First-principles data

Y2Sc3N5 (space group Immm) / MACE-MPA-0 (machine-learned potential) / ΔEf: -1.82 eV atom⁻¹
As1 Nb1 P1 Ta1 (space group Imm2) / DFT (LDA) (remark: doubtful: it includes the strain energy of another functional's geometry) / ΔEf: -0.89 eV atom⁻¹
Hf2ZrTiTe8 (space group P2/m) / r²SCAN+rVV10 (remark: doubtful: it includes the strain energy of another functional's geometry) / ΔEf: -0.93 eV atom⁻¹
chalcopyrite CuGaSe₂ (space group I4̄2d) / DFT (LDA) (remark: doubtful: it includes the strain energy of another functional's geometry) / ΔEf: -0.39 eV atom⁻¹ [measured: formation enthalpy -316.6 kJ/mol, or -0.8203 eV/atom]
ordered Si₀.₅Ge₂.₅N₄ (space group Pm) / DFT (r2SCAN) (remark: doubtful: it includes the strain energy of another functional's geometry) / ΔEf: -0.35 eV atom⁻¹
Pa1 Pt3 (space group P6₃/mmc) / DFT (r2SCAN) / ΔEf: -1.09 eV atom⁻¹
Cd1 Hf4 Pt1 (space group C2/m) / DFT (r2SCAN) (remark: doubtful: it includes the strain energy of another functional's geometry) / ΔEf: -0.42 eV atom⁻¹
MnP-type IrSi (space group Pnma) / SevenNet-l3i5 (machine-learned potential) / ΔEf: -0.70 eV atom⁻¹ [measured: formation enthalpy -134 kJ/mol (298 K)]
Ba2 K1 Na3 O8 Sn2 (space group P1) / MACE-MPA-0 (machine-learned potential) / ΔEf: -1.90 eV atom⁻¹
S2 Se4 Sn3 (space group P3m1) / PBE+D3 (remark: doubtful: it includes the strain energy of another functional's geometry) / ΔEf: -0.38 eV atom⁻¹
S3 Se1 Ta1 W1 (space group C2/m) / MACE-MPA-0 (machine-learned potential) (remark: doubtful: it includes the strain energy of another functional's geometry) / ΔEf: -0.85 eV atom⁻¹
CdInAlO4 (space group R3m) / SevenNet-l3i5+D3(BJ) (machine-learned potential) / ΔEf: -1.94 eV atom⁻¹